Computed values

At the r2SCAN+rVV10 level, Cu2GeTe3 (space group Imm2) shows an elastic constant C44 of 36.2 GPa, an elastic constant C55 of 34.6 GPa and an elastic constant C66 of 17.7 GPa.
At the DFT-r2SCAN level, Ba3Al2SnGe (space group Imm2) shows an elastic constant C44 of 19.8 GPa, an elastic constant C55 of 14.5 GPa and an elastic constant C66 of 30.7 GPa.